Relaxed structures from a DFT study of W on Si's site at the Lomer edge dislocation in Si (Fd-3m)

They can include metastable forms and reference structures, such as a clean host or a free molecule. Learned potentials proposed many of the starting structures, and made any amorphous part.

The defect in the dipole's cell (Si559W, charge -2), relaxed in r2SCAN:
560
Lattice="19.118 -19.3038 -1.9265 19.1181 19.3038 1.9234 0 0 15.3992" pbc="T T T"
Si 12.05 -11.662 -0.056
Si 19.175 -17.238 -0.012
Si 21.199 -15.86 -0.009
Si 17.36 -15.835 -0.012
Si 15.87 -11.682 -0.014
Si 19.611 -11.735 -0.01
Si 23.46 -11.724 -0.008
Si 13.976 -10.362 -0.024
Si 25.442 -10.359 -0.008
Si 17.762 -10.318 -0.007
Si 21.538 -10.34 -0.007
Si 8.273 -6.476 0.004
Si 12.11 -6.478 0.001
Si 15.816 -6.32 -0.002
Si 19.533 -6.183 -0.004
Si 23.404 -6.144 -0.006
Si 27.354 -6.014 -0.011
Si 31.271 -6.017 -0.014
Si 10.192 -5.239 0.004
Si 6.492 -5.022 0.003
Si 13.892 -5.025 0.001
Si 17.57 -4.82 -0.001
Si 21.398 -4.791 -0.003
Si 25.297 -4.71 -0.006
Si 33.33 -4.718 -0.022
Si 29.315 -4.547 -0.018
Si 9.002 -1.24 0.003
Si 11.386 -1.241 0.003
Si 5.4 -0.759 0
Si 14.985 -0.759 -0.001
Si 1.517 -0.697 -0.006
Si 18.862 -0.696 -0.002
Si 22.737 -0.63 -0.003
Si 35.851 -0.637 -0.023
Si 26.665 -0.472 0.014
Si 28.068 1.39 0.191
Si 31.519 -1.788 1.835
Si 18.837 -18.584 1.912
Si 17.563 -14.477 1.913
Si 21.384 -14.488 1.916
Si 19.518 -13.101 1.917
Si 23.388 -13.128 1.917
Si 15.81 -12.984 1.917
Si 14.016 -9.052 1.904
Si 10.194 -9.017 1.933
Si 17.774 -8.979 1.917
Si 21.546 -8.945 1.917
Si 25.446 -8.921 1.916
Si 29.31 -8.914 1.914
Si 8.263 -7.75 1.931
Si 12.12 -7.749 1.93
Si 15.861 -7.65 1.914
Si 19.619 -7.554 1.919
Si 23.465 -7.555 1.917
Si 27.374 -7.468 1.912
Si 10.193 -3.994 1.93
Si 6.581 -3.72 1.928
Si 13.805 -3.722 1.927
Si 17.388 -3.464 1.927
Si 21.228 -3.415 1.92
Si 25.175 -3.316 1.924
Si 33.42 -3.274 1.87
Si 29.309 -3.08 1.907
Si 8.505 -2.476 1.928
Si 11.881 -2.478 1.928
Si 4.983 -2.096 1.925
Si 15.402 -2.098 1.924
Si 19.198 -2.049 1.924
Si 23.07 -1.995 1.919
Si 35.549 -1.997 1.898
Si 27.074 -1.871 1.926
Si 7.933 1.901 1.923
Si 12.451 1.899 1.924
Si 3.925 2.03 1.92
Si 16.456 2.028 1.925
Si 20.317 2.065 1.927
Si 24.097 2.119 1.937
Si 34.481 2.121 1.899
Si 30.933 2.537 1.872
Si 10.192 3.115 1.921
Si 6.035 3.349 1.921
Si 14.347 3.347 1.923
Si 18.297 3.443 1.925
Si 22.117 3.483 1.93
Si 32.882 3.741 1.905
Si 8.253 7.493 1.919
Si 12.13 7.492 1.919
Si 16.04 7.577 1.921
Si 19.878 7.579 1.93
Si 23.614 7.635 1.939
Si 27.395 7.725 1.925
Si 10.192 8.937 1.917
Si 14.058 8.943 1.917
Si 17.954 8.97 1.923
Si 21.726 8.996 1.933
Si 25.473 8.997 1.931
Si 29.308 9.004 1.933
Si 23.682 12.994 1.927
Si 19.972 13.118 1.922
Si 16.103 13.155 1.913
Si 18.109 14.509 1.915
Si 21.929 14.49 1.923
Si 25.68 3.758 1.961
Si 29.277 4.091 1.957
Si 27.615 2.552 2.123
Si 19.188 -17.239 3.838
Si 21.208 -15.859 3.841
Si 17.377 -15.834 3.837
Si 15.888 -11.668 3.841
Si 19.621 -11.731 3.842
Si 23.464 -11.723 3.842
Si 25.445 -10.359 3.841
Si 17.777 -10.308 3.845
Si 21.545 -10.335 3.844
Si 19.529 -6.186 3.845
Si 23.395 -6.154 3.845
Si 27.35 -6.019 3.836
Si 31.27 -6.02 3.832
Si 21.393 -4.792 3.844
Si 25.286 -4.724 3.843
Si 33.316 -4.696 3.803
Si 29.314 -4.554 3.827
Si 5.405 -0.76 3.848
Si 1.53 -0.7 3.842
Si 35.886 -0.65 3.828
Si 31.939 -0.515 3.807
Si 7.543 0.548 3.848
Si 12.843 0.547 3.85
Si 3.597 0.674 3.845
Si 34.077 0.782 3.821
Si 30.489 1.277 3.791
Si 10.192 4.579 3.846
Si 6.163 4.749 3.845
Si 14.219 4.746 3.848
Si 32.998 5.037 3.834
Si 8.228 6.043 3.844
Si 12.156 6.042 3.844
Si 16.112 6.173 3.846
Si 14.056 10.38 3.84
Si 17.951 10.362 3.846
Si 12.13 11.834 3.836
Si 16.034 11.75 3.837
Si 19.879 11.751 3.849
Si 22.111 15.849 3.847
Si 18.275 15.887 3.835
Si 20.3 17.258 3.841
Si 12.118 -11.555 3.874
Si 10.189 -10.287 3.864
Si 14.036 -10.291 3.863
Si 8.273 -6.479 3.86
Si 12.115 -6.477 3.857
Si 15.802 -6.342 3.854
Si 10.193 -5.242 3.856
Si 6.493 -5.023 3.855
Si 13.894 -5.024 3.854
Si 17.558 -4.835 3.85
Si 9.002 -1.241 3.852
Si 11.385 -1.243 3.853
Si 14.98 -0.764 3.851
Si 18.852 -0.705 3.851
Si 22.729 -0.655 3.853
Si 26.663 -0.535 3.858
Si 16.787 0.672 3.851
Si 20.662 0.718 3.852
Si 24.533 0.781 3.855
Si 28.122 1.245 3.945
Si 18.115 4.815 3.85
Si 21.926 4.832 3.858
Si 25.596 5.05 3.881
Si 29.298 5.251 3.917
Si 19.976 6.208 3.853
Si 23.672 6.333 3.872
Si 27.386 6.491 3.875
Si 31.211 6.482 3.868
Si 21.724 10.33 3.857
Si 25.462 10.286 3.855
Si 23.621 11.68 3.853
Si 33.455 -3.328 5.745
Si 31.562 -1.878 5.733
Si 30.99 2.49 5.72
Si 16.093 13.169 5.748
Si 18.846 -18.584 5.762
Si 17.571 -14.478 5.763
Si 21.389 -14.487 5.766
Si 19.523 -13.1 5.767
Si 23.391 -13.127 5.767
Si 15.822 -12.979 5.763
Si 14.015 -9.053 5.82
Si 10.195 -9.02 5.795
Si 17.777 -8.973 5.772
Si 21.547 -8.944 5.772
Si 25.446 -8.923 5.766
Si 29.311 -8.917 5.762
Si 8.264 -7.751 5.79
Si 12.12 -7.749 5.786
Si 15.861 -7.649 5.797
Si 23.466 -7.555 5.773
Si 19.623 -7.549 5.773
Si 27.374 -7.471 5.762
Si 10.193 -3.993 5.78
Si 6.583 -3.72 5.779
Si 13.805 -3.723 5.78
Si 17.384 -3.467 5.775
Si 21.218 -3.428 5.775
Si 25.162 -3.336 5.776
Si 29.31 -3.101 5.756
Si 8.506 -2.476 5.778
Si 11.882 -2.478 5.778
Si 4.986 -2.095 5.774
Si 15.401 -2.099 5.777
Si 19.193 -2.055 5.775
Si 23.057 -2.011 5.778
Si 35.563 -2.008 5.752
Si 27.049 -1.887 5.773
Si 7.936 1.901 5.772
Si 12.452 1.899 5.774
Si 3.931 2.029 5.77
Si 16.456 2.027 5.776
Si 20.316 2.061 5.779
Si 24.114 2.111 5.783
Si 34.505 2.112 5.751
Si 27.617 2.483 5.838
Si 10.193 3.116 5.772
Si 6.04 3.349 5.77
Si 14.347 3.348 5.774
Si 18.297 3.443 5.776
Si 22.123 3.471 5.781
Si 25.703 3.741 5.801
Si 32.91 3.738 5.757
Si 29.3 3.999 5.832
Si 8.255 7.493 5.768
Si 12.13 7.491 5.768
Si 16.039 7.576 5.77
Si 19.878 7.576 5.776
Si 23.613 7.634 5.8
Si 27.377 7.751 5.803
Si 10.192 8.936 5.765
Si 14.059 8.94 5.764
Si 17.955 8.967 5.768
Si 21.725 8.995 5.785
Si 25.458 9.018 5.795
Si 23.684 12.991 5.781
Si 19.97 13.121 5.77
Si 18.106 14.513 5.76
Si 21.93 14.489 5.773
Si 30.499 1.249 7.63
Si 19.194 -17.239 7.687
Si 21.211 -15.859 7.691
Si 17.38 -15.837 7.686
Si 15.879 -11.669 7.691
Si 19.614 -11.733 7.695
Si 23.462 -11.724 7.693
Si 13.972 -10.37 7.748
Si 25.444 -10.359 7.692
Si 17.769 -10.308 7.695
Si 21.541 -10.338 7.696
Si 8.274 -6.474 7.713
Si 12.111 -6.476 7.713
Si 15.818 -6.317 7.712
Si 19.533 -6.183 7.702
Si 23.402 -6.15 7.702
Si 27.352 -6.026 7.688
Si 31.279 -6.035 7.677
Si 10.193 -5.237 7.707
Si 6.493 -5.021 7.706
Si 13.894 -5.024 7.708
Si 17.572 -4.818 7.706
Si 21.398 -4.791 7.706
Si 25.296 -4.719 7.708
Si 33.348 -4.749 7.659
Si 29.32 -4.572 7.676
Si 9.005 -1.24 7.702
Si 11.387 -1.242 7.703
Si 5.409 -0.76 7.699
Si 14.983 -0.762 7.702
Si 1.537 -0.701 7.693
Si 18.856 -0.706 7.702
Si 22.737 -0.656 7.704
Si 35.899 -0.656 7.678
Si 26.677 -0.541 7.699
Si 31.959 -0.536 7.66
Si 7.546 0.549 7.698
Si 12.845 0.547 7.7
Si 3.602 0.674 7.696
Si 16.791 0.673 7.701
Si 20.667 0.716 7.705
Si 24.544 0.776 7.705
Si 34.09 0.774 7.673
Si 28.128 1.246 7.727
Si 10.194 4.579 7.696
Si 6.166 4.749 7.695
Si 14.222 4.747 7.698
Si 18.12 4.814 7.702
Si 21.932 4.831 7.706
Si 25.621 5.021 7.738
Si 33.015 5.041 7.681
Si 8.23 6.043 7.694
Si 12.158 6.042 7.694
Si 16.116 6.173 7.697
Si 19.98 6.209 7.7
Si 23.693 6.314 7.721
Si 27.403 6.472 7.724
Si 31.213 6.47 7.723
Si 21.724 10.33 7.708
Si 25.464 10.283 7.731
Si 14.059 10.376 7.687
Si 17.952 10.362 7.686
Si 16.035 11.749 7.672
Si 23.623 11.679 7.712
Si 12.135 11.826 7.681
Si 19.879 11.752 7.696
Si 22.116 15.848 7.697
Si 18.285 15.88 7.687
Si 20.307 17.257 7.691
Si 12.046 -11.678 7.801
Si 29.31 5.217 7.773
Si 31.003 2.514 9.514
Si 18.854 -18.586 9.611
Si 17.55 -14.48 9.614
Si 21.38 -14.488 9.618
Si 19.51 -13.104 9.618
Si 23.386 -13.129 9.618
Si 15.804 -12.977 9.609
Si 10.187 -9.033 9.645
Si 14.022 -9.043 9.643
Si 17.774 -8.979 9.624
Si 21.547 -8.945 9.622
Si 25.447 -8.923 9.618
Si 29.311 -8.916 9.615
Si 8.263 -7.755 9.636
Si 12.112 -7.758 9.635
Si 15.867 -7.643 9.632
Si 19.62 -7.555 9.625
Si 23.467 -7.555 9.625
Si 27.374 -7.471 9.615
Si 10.196 -3.989 9.631
Si 6.585 -3.717 9.63
Si 13.809 -3.718 9.631
Si 17.397 -3.455 9.631
Si 21.237 -3.413 9.632
Si 33.48 -3.362 9.578
Si 25.197 -3.308 9.632
Si 29.328 -3.117 9.593
Si 8.508 -2.473 9.628
Si 11.885 -2.475 9.63
Si 4.988 -2.094 9.625
Si 15.408 -2.095 9.628
Si 19.209 -2.044 9.633
Si 23.084 -1.996 9.636
Si 35.573 -2.014 9.601
Si 27.109 -1.864 9.631
Si 31.59 -1.939 9.551
Si 7.938 1.902 9.623
Si 12.456 1.9 9.625
Si 3.934 2.03 9.62
Si 16.463 2.028 9.626
Si 20.33 2.064 9.631
Si 24.116 2.115 9.624
Si 34.513 2.107 9.597
Si 27.666 2.455 9.645
Si 10.196 3.116 9.622
Si 6.042 3.35 9.62
Si 14.351 3.348 9.624
Si 18.306 3.443 9.628
Si 22.131 3.482 9.63
Si 32.929 3.743 9.599
Si 8.255 7.493 9.619
Si 12.132 7.492 9.619
Si 16.042 7.576 9.622
Si 19.88 7.58 9.622
Si 23.622 7.623 9.647
Si 10.194 8.936 9.616
Si 14.062 8.941 9.616
Si 17.955 8.973 9.616
Si 21.733 8.99 9.631
Si 29.309 8.995 9.64
Si 23.683 12.996 9.633
Si 16.117 13.136 9.601
Si 19.976 13.117 9.62
Si 18.113 14.505 9.611
Si 21.931 14.491 9.624
Si 25.74 3.713 9.66
Si 29.304 4.026 9.737
Si 27.406 7.702 9.676
Si 25.483 8.983 9.653
Si 30.675 1.156 11.362
Si 19.163 -17.237 11.538
Si 21.192 -15.86 11.542
Si 17.34 -15.837 11.535
Si 15.874 -11.679 11.544
Si 19.613 -11.735 11.543
Si 23.461 -11.724 11.543
Si 25.443 -10.359 11.543
Si 17.765 -10.317 11.547
Si 21.54 -10.339 11.545
Si 19.533 -6.184 11.549
Si 23.405 -6.145 11.549
Si 27.353 -6.019 11.539
Si 31.275 -6.024 11.533
Si 33.332 -4.72 11.532
Si 29.317 -4.561 11.53
Si 5.411 -0.759 11.55
Si 1.544 -0.702 11.544
Si 35.922 -0.662 11.528
Si 32.065 -0.63 11.46
Si 26.764 -0.428 11.547
Si 7.547 0.55 11.549
Si 3.604 0.674 11.546
Si 24.594 0.804 11.546
Si 34.117 0.76 11.516
Si 10.194 4.58 11.546
Si 6.163 4.749 11.546
Si 14.225 4.747 11.548
Si 32.987 5.057 11.521
Si 8.228 6.043 11.545
Si 12.159 6.042 11.545
Si 16.119 6.172 11.548
Si 19.981 6.212 11.546
Si 14.058 10.378 11.54
Si 17.953 10.359 11.545
Si 16.036 11.747 11.538
Si 12.133 11.829 11.536
Si 19.88 11.75 11.547
Si 22.118 15.849 11.548
Si 18.293 15.875 11.536
Si 20.311 17.258 11.542
Si 12.077 -11.651 11.564
Si 13.991 -10.347 11.557
Si 8.272 -6.475 11.557
Si 12.111 -6.476 11.555
Si 15.815 -6.321 11.554
Si 10.192 -5.238 11.555
Si 6.492 -5.021 11.554
Si 13.893 -5.025 11.554
Si 17.57 -4.821 11.552
Si 21.399 -4.792 11.552
Si 25.299 -4.71 11.553
Si 9.007 -1.238 11.553
Si 11.39 -1.239 11.554
Si 14.992 -0.757 11.553
Si 18.878 -0.69 11.557
Si 22.771 -0.626 11.558
Si 12.851 0.548 11.55
Si 16.804 0.675 11.551
Si 20.697 0.728 11.561
Si 28.349 1.351 11.586
Si 18.126 4.815 11.552
Si 21.933 4.84 11.556
Si 25.626 5.023 11.579
Si 23.699 6.307 11.569
Si 31.029 6.267 11.641
Si 27.474 6.382 11.58
Si 21.724 10.327 11.555
Si 25.461 10.281 11.568
Si 23.621 11.677 11.556
Si 29.173 4.833 11.929
Si 30.905 2.615 13.12
Si 29.314 -3.092 13.449
Si 31.553 -1.859 13.432
Si 34.457 2.11 13.444
Si 32.873 3.755 13.432
Si 18.817 -18.582 13.462
Si 17.544 -14.482 13.461
Si 21.375 -14.488 13.466
Si 19.504 -13.105 13.465
Si 23.383 -13.129 13.467
Si 15.783 -12.997 13.463
Si 10.187 -9.032 13.474
Si 14.021 -9.044 13.472
Si 17.774 -8.979 13.47
Si 21.548 -8.944 13.469
Si 25.447 -8.921 13.467
Si 29.311 -8.914 13.465
Si 8.263 -7.754 13.48
Si 12.112 -7.758 13.477
Si 15.866 -7.644 13.475
Si 19.62 -7.555 13.472
Si 23.467 -7.554 13.471
Si 27.375 -7.467 13.465
Si 10.194 -3.99 13.479
Si 6.583 -3.718 13.478
Si 13.807 -3.72 13.477
Si 17.394 -3.457 13.475
Si 21.234 -3.415 13.474
Si 25.192 -3.3 13.475
Si 33.449 -3.313 13.46
Si 8.506 -2.473 13.477
Si 11.883 -2.476 13.478
Si 4.985 -2.095 13.474
Si 15.405 -2.097 13.476
Si 19.206 -2.047 13.476
Si 23.074 -1.993 13.476
Si 35.56 -2.004 13.457
Si 27.087 -1.833 13.467
Si 26.811 1.417 13.475
Si 7.934 1.902 13.474
Si 12.465 1.901 13.474
Si 3.921 2.031 13.471
Si 16.495 2.034 13.475
Si 20.416 2.09 13.479
Si 24.355 2.204 13.473
Si 10.198 3.118 13.472
Si 6.035 3.349 13.471
Si 14.368 3.349 13.473
Si 18.353 3.445 13.476
Si 22.236 3.522 13.484
Si 26.143 3.821 13.511
Si 8.254 7.493 13.469
Si 12.131 7.492 13.469
Si 16.039 7.578 13.471
Si 19.88 7.574 13.476
Si 23.615 7.625 13.489
Si 27.376 7.684 13.492
Si 10.193 8.936 13.467
Si 14.059 8.943 13.467
Si 17.956 8.967 13.471
Si 21.728 8.989 13.479
Si 25.476 8.986 13.486
Si 29.296 8.972 13.484
Si 23.682 12.995 13.479
Si 19.972 13.119 13.472
Si 16.105 13.153 13.465
Si 18.109 14.51 13.466
Si 21.93 14.491 13.473
W 28.594 2.967 13.656
Si 30.361 1.514 15.235
Si 29.165 4.894 15.189
Si 31.822 -0.366 15.28
Si 7.54 0.548 15.398
Si 12.847 0.547 15.4
Si 3.59 0.674 15.396
Si 16.795 0.674 15.4
Si 20.676 0.725 15.397
Si 24.546 0.806 15.403
Si 34.031 0.799 15.368
Si 10.192 4.58 15.396
Si 6.161 4.749 15.395
Si 14.223 4.747 15.397
Si 18.122 4.816 15.398
Si 21.927 4.845 15.408
Si 25.61 5.045 15.422
Si 32.958 5.034 15.375
Si 8.226 6.043 15.394
Si 12.157 6.042 15.394
Si 16.116 6.172 15.395
Si 19.977 6.213 15.407
Si 23.685 6.321 15.418
Si 31.034 6.296 15.355
Si 27.448 6.414 15.428
Si 21.723 10.327 15.403
Si 25.46 10.282 15.404
Si 14.056 10.38 15.391
Si 17.953 10.359 15.395
Si 16.035 11.748 15.389
Si 19.879 11.75 15.397
Si 23.62 11.677 15.402
Si 12.131 11.834 15.388
Si 22.114 15.849 15.398
Si 18.283 15.882 15.391
Si 20.305 17.258 15.392
